Simulation summary

[scalar-relativistic CCSD(T)] isolated neutral Zr–Mo atom pair, classical trajectories on the repulsive branch of the lowest potential curve found, at the stated c.m. energy (remark: not checked against measurements; less sure, as one determinant describes the pair poorly): elastic momentum-transfer cross section Qm at 100 eV = 4.47 Å², elastic momentum-transfer cross section Qm at 300 eV = 3.00 Å², elastic momentum-transfer cross section Qm at 1000 eV = 1.71 Å²
[scalar-relativistic Hartree-Fock] isolated neutral B–Te atom pair, classical trajectories on the repulsive branch of the lowest potential curve found, at the stated c.m. energy (remark: not checked against measurements): elastic momentum-transfer cross section Qm at 100 eV = 2.86 Å², elastic momentum-transfer cross section Qm at 300 eV = 1.55 Å², elastic momentum-transfer cross section Qm at 1000 eV = 0.712 Å², elastic momentum-transfer cross section Qm at 3000 eV = 0.299 Å²
[scalar-relativistic MP2] isolated neutral Si–Sc atom pair, classical trajectories on the repulsive branch of the lowest potential curve found, at the stated c.m. energy (remark: not checked against measurements): elastic momentum-transfer cross section Qm at 100 eV = 3.25 Å², elastic momentum-transfer cross section Qm at 300 eV = 1.85 Å², elastic momentum-transfer cross section Qm at 1000 eV = 0.799 Å², elastic momentum-transfer cross section Qm at 3000 eV = 0.352 Å²
[scalar-relativistic LDA] isolated neutral H–Xe atom pair, classical trajectories on the repulsive branch of the lowest potential curve found, at the stated c.m. energy (remark: not checked against measurements): elastic momentum-transfer cross section Qm at 100 eV = 1.33 Å², elastic momentum-transfer cross section Qm at 300 eV = 0.596 Å², elastic momentum-transfer cross section Qm at 1000 eV = 0.216 Å², elastic momentum-transfer cross section Qm at 3000 eV = 0.0698 Å²
[scalar-relativistic CCSD(T)] isolated neutral Sr–Hg atom pair, classical trajectories on the repulsive branch of the lowest potential curve found, at the stated c.m. energy (remark: not checked against measurements): elastic momentum-transfer cross section Qm at 100 eV = 5.46 Å², elastic momentum-transfer cross section Qm at 300 eV = 3.47 Å², elastic momentum-transfer cross section Qm at 1000 eV = 1.99 Å², elastic momentum-transfer cross section Qm at 3000 eV = 1.09 Å²
[scalar-relativistic PBE0] isolated neutral Ca–Sr atom pair, classical trajectories on the repulsive branch of the lowest potential curve found, at the stated c.m. energy (remark: not checked against measurements): elastic momentum-transfer cross section Qm at 100 eV = 4.45 Å², elastic momentum-transfer cross section Qm at 300 eV = 2.57 Å², elastic momentum-transfer cross section Qm at 1000 eV = 1.26 Å², elastic momentum-transfer cross section Qm at 3000 eV = 0.603 Å²
[scalar-relativistic MP2] isolated neutral Mg–Pt atom pair, classical trajectories on the repulsive branch of the lowest potential curve found, at the stated c.m. energy (remark: not checked against measurements; less sure, as one determinant describes the pair poorly): elastic momentum-transfer cross section Qm at 100 eV = 3.85 Å², elastic momentum-transfer cross section Qm at 300 eV = 2.35 Å²
[scalar-relativistic LDA] isolated system of two neutral nickel atoms, classical trajectories on the repulsive branch of the lowest potential curve found, at the stated c.m. energy (remark: not checked against measurements): elastic momentum-transfer cross section Qm at 100 eV = 3.20 Å², elastic momentum-transfer cross section Qm at 300 eV = 2.03 Å², elastic momentum-transfer cross section Qm at 1000 eV = 1.08 Å², elastic momentum-transfer cross section Qm at 3000 eV = 0.571 Å²
[scalar-relativistic Hartree-Fock] isolated neutral Br–Cd atom pair, classical trajectories on the repulsive branch of the lowest potential curve found, at the stated c.m. energy (remark: not checked against measurements): elastic momentum-transfer cross section Qm at 100 eV = 4.78 Å², elastic momentum-transfer cross section Qm at 300 eV = 3.04 Å², elastic momentum-transfer cross section Qm at 1000 eV = 1.71 Å², elastic momentum-transfer cross section Qm at 3000 eV = 0.890 Å²
[scalar-relativistic LDA] isolated neutral Fe–Sr atom pair, classical trajectories on the repulsive branch of the lowest potential curve found, at the stated c.m. energy (remark: not checked against measurements): elastic momentum-transfer cross section Qm at 100 eV = 3.61 Å², elastic momentum-transfer cross section Qm at 300 eV = 2.34 Å², elastic momentum-transfer cross section Qm at 1000 eV = 1.32 Å², elastic momentum-transfer cross section Qm at 3000 eV = 0.674 Å²
[scalar-relativistic PBE0] isolated neutral Li–Lu atom pair, classical trajectories on the repulsive branch of the lowest potential curve found, at the stated c.m. energy (remark: not checked against measurements): elastic momentum-transfer cross section Qm at 100 eV = 2.13 Å², elastic momentum-transfer cross section Qm at 300 eV = 1.11 Å², elastic momentum-transfer cross section Qm at 1000 eV = 0.501 Å², elastic momentum-transfer cross section Qm at 3000 eV = 0.213 Å²
[scalar-relativistic ωB97M-V] an isolated pair of neutral Sb and Hg atoms, lowest electronic state found, classical scattering by the repulsive part of the potential, by centre-of-mass energy (remark: not checked against measurements): elastic momentum-transfer cross section Qm at 100 eV = 5.87 Å², elastic momentum-transfer cross section Qm at 300 eV = 3.90 Å², elastic momentum-transfer cross section Qm at 1000 eV = 2.26 Å², elastic momentum-transfer cross section Qm at 3000 eV = 1.27 Å²